Computed values

Pca2₁ Hf0.5Zr0.5O2 with 3.12% Zn on cation sites, compensated by vacancies on 1.56% of O sites, (111) growth plane, -2% biaxial strain, disorder represented by a single quasi-random Zr16Hf15ZnO63 supercell by r²SCAN+rVV10 -> mean anion polar displacement (fluorite reference) 0.282 Å